With HSE06 hybrid DFT, we obtain for substitutional Si on the O site in rhombohedral lanthanum aluminate a Si–O nearest-neighbour bond length for charge 0 of 1.86 Å, a magnitude of the Si displacement from its lattice site for defect charge 0 of 0.24 Å, a Si–Al nearest-neighbour bond length for charge -2 of 2.18 Å and a magnitude of the Si displacement from its lattice site for defect charge -2 of 0.02 Å.